According to DFT (r2SCAN), an O atom (bonded to 1 In and 2 Zn; 3.77 Å from the defect) at an O vacancy (charge 0; the missing O was bonded to 2 In and 2 Zn; nearest metals Zn at 1.5 Å, In at 1.9 Å, In at 2.4 Å, Zn at 2.6 Å and Zn at 3.0 Å) in amorphous indium zinc oxide with an atomic In:Zn ratio of 1:3 (remark: not checked against measurements; a learned potential made the glass; it may ionize in a larger cell; includes a lasting rearrangement of the glass; with the core hole its sign may differ) has an initial-state O 1s core-level binding energy shift relative to the O average in the defect-free film of -0.23 eV and an initial-state contribution to the O 1s binding energy shift, referenced to the same atom with no defect present of -0.09 eV.

At the HSE06 on r2SCAN geometries level, an extra Mg atom in phosphosilicate glass with one P to eight Si (charge 0, mean over cells) (remark: not checked against measurements; the glass is a bond-switching model; a lower path may be missing) shows a diffusion barrier for 10 Å of travel starting at the global-minimum site of 2.99 eV.

At the PBE0-D3(BJ)/SMD//B3LYP-D4 level, the aqueous cleavage of the Si-O bond of Si(OPO(OH)2)(OSiH3)2-OSiH3 (a cluster model of SiO2) by water (helped by H3PO4) (explicit solvation by 3 further H2O, 1 mol dm⁻³ etchant, by an associative mechanism) (remark: this method missed its lab check) shows a ΔG‡(25 °C, largest rise from reactants or any earlier minimum) of 55.2 kJ mol⁻¹ and a log10 of the Eyring rate constant per bond (s⁻¹) at 25 °C and 1 M etchant of 3.1.

According to ωB97M-V/SMD//B3LYP-D4, the aqueous cleavage of the Si-H bond of SiH(SiH3)2-H (a cluster model of silicon) by water (helped by ethylenediamine) (explicit solvation by 3 further H2O, 1 mol dm⁻³ etchant, by an associative mechanism) (remark: this method missed its lab check) has a Gibbs energy change ΔG for forming the prereaction complex from the separated reactants at 25 °C of 28.2 kJ mol⁻¹, a free energy of the Si–O bond-forming transition state TS1 relative to the isolated reactants at 25 °C of 66.5 kJ mol⁻¹, a ΔG(INT) vs. separated reactants (adduct, 25 °C) of 58.4 kJ mol⁻¹, a ΔG_TS2 (Si-H breaking + H transfer, T = 25 °C, relative to the free reactants) of 85.2 kJ mol⁻¹ and a ΔG(separated reactants → product complex) at 25 °C of -33.6 kJ mol⁻¹.

At the RPBE on rescaled r2SCAN geometries level, F trapped at a vacancy of Cu in CuAl2 [I4/mcm] (F next to 2 Al, including the vacancy's formation, F taken from HF with release of H2, removed Cu referred to the pure element) (remark: not checked against measurements; a site further from the vacancy may bind it more) shows a solution energy without ZPE correction of 1.12 eV and a ZPE-corrected solution energy (ZPE from r2SCAN) of 1.07 eV.

According to HSE06 (partly with r2SCAN force constants) + T-matrix and Boltzmann transport, a fluorine interstitial (F_i) in beta-gallium sesquioxide (q = -1, n_def = 1 × 10²⁰ cm⁻³, no scattering by free carriers) (remark: the same calculation in r2SCAN missed its lab check on dopants that give free carriers; the defect's scattering is probably a little low; the longest shear waves are probably too slow) has a mean defect-induced phonon scattering rate at 1 THz of 0.25 ns⁻¹.

According to r2SCAN-D4//ωB97X-D3(BJ), the gas-phase dissociative ionization e⁻ + TiCl3(OtBu) → TiCl3 + OtBu⁺ (rearranged) + 2 e⁻ (remark: not checked against measurements) has a thermochemical threshold at 0 K of 10.29 eV.

At the TASK on r2SCAN geometries level, SiGe:Sb (F-43m, [Sb] = 1.5×10²¹ cm⁻³, 6.25% of the Si sublattice) (atomically ordered alloy, neutral dopants on a regular lattice, r2SCAN cell of the dopant-free crystal, SOC off) (remark: not checked against measurements) shows a ΔEV on doping (host-core aligned) of -0.082 eV, a valence-band-edge spectral weight after doping of 98 %, an antimony character of the valence band edge of 5.4 %, an EC(doped) − EC(undoped) with the host cores aligned of -0.139 eV, an unfolded spectral weight of the conduction band minimum of 97 % and a Sb contribution to the conduction band minimum of 8.3 %.

At the r2SCAN+rVV10 level, NMe3 adsorbed on Ir(111), with a quarter layer of O in fcc hollows (2×2) (molecular adsorption, coverage 0.98 nm⁻²) shows a sum of the net atomic Bader charges over the adsorbate of 0.25 e and a Φ(with adsorbate) − Φ(without adsorbate) of -1.25 eV.

At the r2SCAN ΔSCF level, a copper interstitial adjacent to substitutional gallium (Cu_i–Ga_Si) in diamond cubic elemental silicon [Fd-3m] (charge 0, atom: Cu with 1 Ga at 2.39 Å and 9 Si at 2.47 to 2.81 Å, part of the defect) (remark: such values missed their lab check, which had only other elements; one k-point can split like atoms by about 0.3 eV) shows a Cu 2p XPS chemical shift vs. interstitial Cu (q = +1) of -0.60 eV, a Cu 2p BE shift due to initial-state effects, relative to the Cu_i defect at q = +1 of -0.61 eV and a final-state component of the Cu 2p CLS (vs. Cu_i with q = +1) of 0.01 eV.

According to CCSD(T)//PBE0-D3(BJ), the gas-phase reaction Ga(NEtMe)3 + H2O → Ga(NEtMe)2(OH) + HNEtMe (remark: not checked against measurements; the reactants first form a complex; the barrier from the reactants' complex may be much higher) has a Δ‡H (one step, 298 K, from separated reactants) of -24.0 kJ mol⁻¹.

According to scalar-relativistic LDA, a pair of neutral Al and Rb atoms in vacuum (ΔE = E_pair − ΣE_atom, lowest electronic state identified) (remark: not checked against measurements) has an interatomic potential at 0.2 Å of 9093.0 eV, an interatomic potential at 0.25 Å of 5663.9 eV, an interatomic potential at 0.3 Å of 3687.1 eV, an interatomic potential at 0.35 Å of 2515.5 eV, an interatomic potential at 0.4 Å of 1793.7 eV and an interatomic potential at 0.45 Å of 1326.0 eV.

At the rev-vdW-DF2 level, a bilayer of H-MoSTe (S-Mo-Te from the bottom) on WSe2 midway between AbA BaB and AbA CbC stacking (stacking order: bottom → top, anions: uppercase, in-plane lattices: strained to match) (remark: not checked against measurements; sensitive to the choice of valence shells) shows a ΔE relative to AbA BaB stacking of 19.92 meV per unit cell and a vdW gap d_vdW (atomic plane to atomic plane) of 3.177 angstrom.

According to r2SCAN-D4/SMD//B3LYP-D4, the aqueous-phase F⁻ attack that cleaves the Si–N bond of the SiN_x model cluster Si(NHSiH3)(NH2)2-NHSiH3 (explicit solvation by 3 further H2O, 1 mol dm⁻³ etchant, by an associative mechanism) (remark: this method missed its lab check; ωB97M-V's Si-N barriers are far below those from measured etch rates) has a ΔG‡(25 °C, largest rise from reactants or any earlier minimum) of 73.1 kJ mol⁻¹ and a log10 of the Eyring rate constant per bond (s⁻¹) at 25 °C and 1 M etchant of 0.0.

At the DFT (r2SCAN) level, an O atom (bonded to 2 In and 1 Ga; 2.84 Å from the defect) at interstitial H (charge -1; as a hydroxyl; nearest metals In at 2.4 Å, Zn at 2.6 Å, In at 2.8 Å, In at 2.8 Å and In at 3.1 Å) in amorphous In-Ga-Zn-O (In:Ga:Zn = 4:1:1) (remark: such values missed their lab check; a learned potential made the glass; metals trap two of the electrons, and in HSE06 such forms are almost never as stable as charge +1; includes a lasting rearrangement of the glass) shows a ¹⁷O quadrupolar coupling constant C_Q of 5.68 MHz and an electric field gradient asymmetry parameter of 0.42.

According to LAK ΔSCF on r2SCAN geometries, an In atom (neighbours O at 2.04, 2.11, 2.14, 2.14 and 2.33 Å; nearest metal Ga at 2.90 Å) in amorphous In-Ga-Zn-O (In:Ga:Zn = 2:2:1) (quenched structure 6, no defects) (remark: not checked against measurements; a learned potential made the glass) has an In 3d core-level shift (CLS) from the mean In binding energy in the pristine film of -0.02 eV.

At the DFT (r2SCAN) level, iron replacing indium (FeIn) in rhombohedral ZnInGaO4 (IGZO) [R3m] (ordered configuration, +2 charge state, 3 unpaired spins) shows an interatomic separation r(Fe-O) for the 3 O atoms closest to Fe of 1.90 angstrom, a radial force constant kr between Fe and each of its 3 nearest O neighbours of 4.2 eV/Å², an iron–oxygen separation for the 4th to 6th closest neighbouring oxygen atoms of 1.95 angstrom and a k_stretch(Fe–O) for the 4th–6th nearest O of 2.6 eV/Å².

At the ωB97M-V/SMD//B3LYP-D4 level, the attack of HCl in water that splits the In–N bond of [In(OH)3–NH2]⁻ (an anionic cluster modeling InN in an alkaline environment) (3 additional explicit water molecules, 1 M preassociated etchant, incoming ligand binds to the metal first) (remark: this method missed its lab check; the change with temperature is unreliable; the metal has fewer neighbors than in many solids, so may react far more easily than its film; the metal may hold too few waters; ωB97M-V's barriers on metals are below measured ones) shows a ΔG‡(80 °C, largest rise from reactants or any earlier minimum) of 38.2 kJ mol⁻¹ and a log10(k_Eyring/s⁻¹) per bond at 80 °C with 1 mol/L pre-associated etchant of 7.2.

At the optB88-vdW//rev-vdW-DF2 level, N(CH3)3* + O* → CH3N(CH2)CH3* + OH* on W(110) (remark: not checked against measurements) shows a reaction energy with each species adsorbed separately of 0.57 eV.

At the r2SCAN + T-matrix and Boltzmann transport level, Cr on Si's site in β-Si3N4 [P63/m] (neutral, 2 unpaired electrons, 1e20 defects/cm³) (remark: this method missed its lab check; leaves out scattering by the defect's spin or reorientation; this method makes the pure crystal's conductivity far too high) shows an average phonon-defect scattering rate at 2 THz due to force-constant changes only of 0.34 ns⁻¹, an average phonon-defect scattering rate at 3 THz due to force-constant changes only of 4.2 ns⁻¹, an average phonon-defect scattering rate at 4 THz due to force-constant changes only of 7.0 ns⁻¹, an average phonon-defect scattering rate at 6 THz due to force-constant changes only of 56 ns⁻¹, an average phonon-defect scattering rate at 8 THz due to force-constant changes only of 99 ns⁻¹ and an average phonon-defect scattering rate at 12 THz due to force-constant changes only of 82 ns⁻¹.

According to rev-vdW-DF2, CH3C(CH2)CH2 adsorbed on Mo(111) (remark: this method missed its lab check) has an E_form using CH4 gas and H2 gas as references of 2.10 eV.

At the r2SCAN+rVV10//rev-vdW-DF2 level, AlHI2* → AlI2* + H* on Al/Co-terminated CoAl(110) (remark: the same calculation in rev-vdW-DF2 missed its lab check; an adsorbate has partly split; only an estimate, as no saddle converged; the slab's lower magnetic state isn't used) shows an intrinsic activation energy of the surface step, from the adsorbed reactant of 0.43 eV.

At the r2SCAN+rVV10 level, a single Ti atom on free-standing graphene with a six-atom hole (one ring) (at its landing site) shows a Bader charge of Ti of 1.62 e, a μ_Ti (Hirshfeld) of 1.16 μB, a net spin moment of 1.04 μB and a shortest Ti–C interatomic distance of 2.23 angstrom.

At the DFT (r2SCAN) level, a pair of substitutional manganese (replacing aluminum) and interstitial hydrogen atoms in cubic Al (aluminium) [Fm-3m] (supercell of 108 sites, pair distance 1.73 Å, 3 shared host neighbours, H with 3 neighbouring Al) (remark: not checked against measurements; the functionals find different magnetic states) shows an Eb (positive if bound) of 0.100 eV.